Rh3Si2Y (Imma), r2SCAN structure, axes c < a < b
functional: DFT-r2SCAN
Sharvin conductance per unit area through the (111) plane: 0.204 ×10¹⁵ S/m²

reaction SiH3Cl* → SiH3* + Cl* on Si-terminated ZrSi2(021) (axes c < a < b)
functional: RPBE//rev-vdW-DF2
remark: DFT didn't follow the whole path
barrier height from the adsorbed reactant to the transition state: 0.21 eV
ETS relative to the gas-phase reactant: 0.26 eV

a-HfO2 (6.7 OH/nm²), O atom (bonded to C, and to Hf of the surface) of intact adsorbed HCOOH, coverage 0.84 per nm²
functional: r²SCAN+rVV10
remark: one small patch, and a learned potential made the glass; at best metastable, as a reacted form is lower
d_O-C: 1.23 angstrom
interatomic distance of the O-Hf bond (adsorbate to substrate): 2.35 angstrom
vertical distance above the highest heavy atom of the adsorbate-free surface: -1.3 angstrom

amorphous InGaZnO4 with 6.9 OH per nm², reaction O-GaEt2* + H2O → O-GaEt(OH)* + C2H6 (co-reactant's ligand exchange; following O-H* + GaEt3 → O-GaEt2* + C2H6; the grafted Ga is bonded to two O of the surface), 1.16 nm² cell
functional: HSE06-D3(BJ)//r²SCAN+rVV10
remark: not checked against measurements; one patch of a glass that a learned potential made; other bonds change too
adsorption energy of the reactant before it reacts (negative values mean binding): -0.80 eV

NO bound to hydroxylated bixbyite-phase Y2O3(111), areal density of bridging OH 3.1/nm², coverage 0.52 per nm², intact
functional: r²SCAN+rVV10
net Bader charge of the adsorbate: -0.55 e
VL shift upon adsorption: 0.34 eV
adsorbate magnetic moment, Hirshfeld spin analysis, magnitude: 0.85 Bohr magnetons

gas-phase dissociation Ni(CO)2(PMe3) → Ni(CO)2 + PMe3
functional: B2GP-PLYP-D3(BJ)//ωB97X-D3(BJ)
remark: not checked against measurements
bond dissociation energy at 0 K: 1.93 eV

O2 on S's site in free-standing monolayer 1T-ZrS2
functional: r²SCAN+rVV10 + spin-orbit coupling
remark: the same atoms are lower as another defect; such values missed their lab check
(0/2-) charge transition level above the VBM: 1.82 eV
(0/2-) charge transition level below the CBM: -0.32 eV
defect level ε(0/-2) with respect to the vacuum level: -4.94 eV
(2+/0) charge transition level above the VBM: -0.32 eV
(2+/0) charge transition level below the CBM: 1.81 eV
defect level ε(+2/0) with respect to the vacuum level: -7.07 eV

aqueous cleavage of the Si-O bond of Si(CH2SiH3)(OH)2-OSiH3 (a cluster model of a low-k film or a silane's monolayer) by water, 3 further explicit waters, in pure water, associative path
functional: ωB97M-V/C-PCM//B3LYP-D4
remark: this method missed its lab check; the change with temperature is unreliable
common logarithm of the transition-state theory (TST) rate per bond per second in pure water at 80 °C: -4.8
common logarithm of the transition-state theory (TST) rate per bond per second in pure water at 160 °C: -3.4

gas-phase dissociative ionization e⁻ + IrCp(C4H6) → IrCp + 1,3-C4H6⁺ + 2 e⁻, ligand: butadiene
functional: B2GP-PLYP-D3(BJ)//ωB97X-D3(BJ)
remark: not checked against measurements
minimum energy thermochemically required for the reaction at 0 K: 13.82 eV

aqueous oxidation of the Si-H bond of Si(OSiH3)3-H (a cluster model of silicon's native oxide) by ClO⁻, 3 further explicit waters, etchant at 1 mol/L, multistep oxidation
functional: ωB97M-V/SMD//B3LYP-D4
remark: this method missed its lab check; the change with temperature is unreliable
Gibbs free energy of activation ΔG‡ at 80 °C for the greatest climb from the reactants or any previously reached minimum: 82.8 kJ/mol
base-10 logarithm of the per-bond Eyring rate in s⁻¹ at 80 °C and an etchant concentration of 1 mol L⁻¹: 0.6

surface reaction C2H5(ads) + O(ads) → CH3CH(ads) + OH(ads) on Mo(110)
functional: rev-vdW-DF2
remark: not checked against measurements
ΔE of reaction with adsorbates at infinite separation: 0.77 eV

aluminum nitride (AlN), point defect Na_i, charge +1, no free-carrier scattering, 1e20 defects/cm³
functional: r²SCAN + T-matrix and Boltzmann transport
remark: this method missed its lab check on dopants that give free carriers; the defect's scattering is probably a little low
mode-averaged phonon-defect scattering rate at ν = 2 THz: 0.23 ns⁻¹
mode-averaged phonon-defect scattering rate at ν = 3 THz: 1.2 ns⁻¹
mode-averaged phonon-defect scattering rate at ν = 4 THz: 4.0 ns⁻¹
mode-averaged phonon-defect scattering rate at ν = 6 THz: 28 ns⁻¹
mode-averaged phonon-defect scattering rate at ν = 8 THz: 100 ns⁻¹
mode-averaged phonon-defect scattering rate at ν = 12 THz: 160 ns⁻¹